Calculated properties

formula; space group; functional; result
Cr2MoPt8; C2/m; r2SCAN meta-GGA; magnetic moment 0.0 μB/atom
AsGaLa2; Cmcm; r²SCAN+rVV10; "unscreened plasma energy of free electrons 2.15 eV; least unscreened plasma energy over polarisations 0.68 eV; lowest plasmon 12.70 eV; sunlight absorbed by an opaque piece 59 %; daylight through a 10 nm film 33 %; width of hyperbolic range 0.00 eV"
GaMg14Zn; P-6m2; r2SCAN meta-GGA; "mean Bader charge (Zn) -2.92 e; mean Bader charge (Ga) -2.75 e"
F8H2K2Rh; P21/c; r2SCAN meta-GGA; "field gradient Vzz (K) -1.06 ×10²¹ V/m²; field gradient's asymmetry (K) 0.36; quadrupole coupling size (K) 1.54 MHz; highest NQR line (K) 0.786 MHz; field gradient Vzz (Rh) -19.3 ×10²¹ V/m²; field gradient's asymmetry (Rh) 0.05"
Pd5ScZn4; P4/mmm; r2SCAN meta-GGA; "unscreened plasma energy of free electrons 5.49 eV; least unscreened plasma energy over polarisations 3.69 eV; lowest plasmon 11.41 eV; plasmonic quality −ε1/ε2 at 633 nm 0.72; sunlight absorbed by an opaque piece 34 %; daylight through a 10 nm film 39 %"
ordered CrAs0.5P0.5; Pmmn; r2SCAN meta-GGA; "mean Bader basin volume (Cr) 10.4 Å³; mean Bader basin volume (As) 21.7 Å³; mean Bader basin volume (P) 19.8 Å³"
HfZr2CoRh2Al3; Amm2; r2SCAN meta-GGA; "states at the Fermi level per eV per atom of its element (Hf 5d) 0.52; states at the Fermi level per eV per atom of its element (Zr 4d) 0.58; states at the Fermi level per eV per atom of its element (Co 3d) 0.82; states at the Fermi level per eV per atom of its element (Rh 4d) 0.28; states at the Fermi level per eV per atom of its element (Al 3p) 0.36"
CrMnO24P6Ti3; P1; r²SCAN+U; "hole mass (at 18° from b) 6.0 m_e; hole mass (at 15° from [111]) 13 m_e; hole mass (at 13° from [1−1−1]) 39 m_e"
CrRh4ZnGa2; P4/mmm; r2SCAN meta-GGA; "field gradient Vzz (Zn) -0.15 ×10²¹ V/m²; field gradient's asymmetry (Zn) 0.79; quadrupole coupling size (Zn) 0.429 MHz; highest NQR line (Zn) 0.117 MHz"
Au4GeBi; F-43m; r2SCAN meta-GGA; "electrons per atom (filled shells, Bi 6s) 2.0; band centre from the Fermi level (filled shells, Bi 6s) -10.80 eV; electrons per atom (filled shells, Bi 6p) 3.1; band centre from the Fermi level (filled shells, Bi 6p) -3.23 eV"
CrMoO4; Cmmm; r²SCAN+U shifted to the HSE06 gap; "calculated onset above band gap 0.78 eV; onset of direct absorption at 10 per μm 2.73 eV; direct absorption at 589 nm 1.7 per μm; efficiency of an ideal solar cell 0.5 μm thick by direct absorption 11.9 %"
LaYZr2; P4mm; r2SCAN meta-GGA; volume 29 Å³/atom